Calculations on an In atom (bonded to 6 O; 3.50 Å from the defect) at an O vacancy (charge 0; the missing O was bonded to 2 In and 2 Zn; nearest metals In at 1.7 Å, Zn at 1.8 Å, In at 2.4 Å, Ga at 3.0 Å and Zn at 3.5 Å) in a-InGaZnO4 with LAK on r2SCAN geometries (remark: such values missed their lab check, which had only other elements; a learned potential made the glass; includes a lasting rearrangement of the glass) yield a C_Q(¹¹⁵In) of 264 MHz.